With r²SCAN, we obtain for PbHgS2 in P-4m2 a calculated minimum direct band gap of 1.231 eV.
With PBE, we obtain for TiTaNbC3 in I4mm (under uniaxial strain of -1% in the [110] direction) an electronic DOS in a window of about ±0.2 eV centered on the Fermi energy of 0.334 states/eV per atom, an E(ε) − E(0) of 2.257 meV atom⁻¹ and an applied uniaxial stress (σ > 0 for tension) of -6.418 GPa.
With PBE, we obtain for NiAu2InSn in P3m1 (at 1.5 GPa) a unit cell dimension a of 4.471 Å, a c lattice constant of 5.847 Å, a ρ_calc of 11.26 g/cm3, a mean nearest-neighbor separation of 2.737 Å, a shortest Au–neighbor distance in the first coordination shell of 2.729 Å and a distance from gold to the furthest atom in its first coordination sphere of 3.268 Å.
With PBEsol+D3(BJ), we obtain for ordered Ga0.25Al0.75Sb0.5As0.5 in Pm a calculated minimum direct band gap of 0.321 eV.
With optB88-vdW, we obtain for LaIBr in P-3m1 (P-3m1 ordering, 25% unlike pairs) (remark: doubtful: it includes the strain energy of another functional's geometry) a total energy with respect to the P-6m2-ordered phase of -1.267 meV atom⁻¹.
Calculations on ordered Ga0.6Al0.4P0.6As0.4 in R3m with PET-OMAD-S+D3(BJ) (machine-learned potential) yield a shear modulus (VRH average) of 40.63 GPa, a Young's modulus E in the Hill approximation of 104.1 GPa, a Voigt-Reuss-Hill Poisson ratio ν_VRH of 0.281, an empirically estimated Vickers hardness of 6.135 GPa, a vL (polycrystal) of 5.724 km s⁻¹ and a vt (polycrystal) of 3.160 km s⁻¹.
With SevenNet-l3i5 (machine-learned potential), we obtain for ScInSi2O7 in C2 (ε_biax = +2% in the (010) plane) a volume per atom of 12.4 Å³/atom.
Calculations on In2GaSb3 in Imm2 (under uniaxial strain of -0.8% in the [010] direction) with PBE yield an E(ε) − E(0) of 0.392 meV atom⁻¹ and an applied uniaxial stress (σ > 0 for tension) of -0.451 GPa.
Calculations on anatase-type ZrO2 in I41/amd with LDA yield an enthalpy of formation of -3.81 eV atom⁻¹. In experiments on ZrO2 (phase not stated), the formation enthalpy is -1097 kJ/mol (298 K).
Calculations on BeHfP2 in R3m (at 1 GPa) with PBE yield a me* of 0.72 m_0.
With PBEsol, we obtain for La2CoTiO6 in Fm-3m an enthalpy of formation of -2.87 eV atom⁻¹.
Calculations on a sheet of SbI3 (-1.6% biaxial strain in its plane) with PET-OMat-S (machine-learned potential) (remark: without LO-TO splitting) yield a maximum zone-center phonon frequency (no LO-TO splitting) of 172 cm⁻¹.
Calculations on half-Heusler VNiAs in F-43m with PBEsol yield a second-order elastic constant C12 of 135.1 GPa, a second-order elastic constant C44 of 48.49 GPa, a largest local spin magnetic moment μ_spin of 1.620 Bohr magnetons, a vt (polycrystal) of 2.412 km s⁻¹ and a Debye temperature (elastic) of 334.8 K.
With LDA, we obtain for ordered AlP0.4As0.4Sb0.2 in Imm2 an enthalpy of formation of -0.42 eV atom⁻¹.
Calculations on GaAlN2 in P3m1 (-1.5% biaxial strain in the (0001) plane) with HSE06@PBE yield a calculated band gap Eg of 3.78 eV.
With PBEsol, we obtain for Ag2SeP in R-3m a volume per atom of 18.3 Å³/atom.
With r2SCAN+rVV10, we obtain for AuAsP2O7 in C2 (remark: doubtful: it includes the strain energy of another functional's geometry) an enthalpy of formation of -1.65 eV atom⁻¹.
With B3LYP, we obtain for HfSSe in P3m1 a calculated band gap Eg of 1.89 eV.
With LDA, we obtain for ordered In0.5Al0.5P in P-4m2 (ε_biax = -0.8% in the (001) plane) (remark: without LO-TO splitting) a maximum zone-center phonon frequency (no LO-TO splitting) of 424 cm⁻¹.
Calculations on WVO4 in Cmmm (using the TiVO4 cell parameters) with PBE yield an electronic DOS in a window of about ±0.2 eV centered on the Fermi energy of 0.483 states/eV per atom, a spin polarization near the Fermi level of 56.21 % and a largest local spin magnetic moment μ_spin of 1.647 Bohr magnetons.
Calculations on BaCuOF in P4/nmm with revPBE yield a me* of 0.45 m_0.
Calculations on ordered AgCl0.25I0.75 in P3m1 (under uniaxial strain of +2% in the [11-20] direction, other dimensions fixed) with PBE+D3(BJ) yield a directionally averaged hole effective mass (harmonic mean) of 0.659 m_0, an E(ε) − E(0) of 1.035 meV atom⁻¹ and an applied uniaxial stress (σ > 0 for tension) of 0.606 GPa.
With PBEsol, we obtain for Ba2HfRuO6 in Fm-3m (+1.5% uniaxial strain along [001]) a net magnetic moment μ of 0.20 μB/atom.
Calculations on TaW in Cmmm (under uniaxial strain of +3% in the [100] direction) with r²SCAN yield a volume per atom of 17.0 Å³/atom.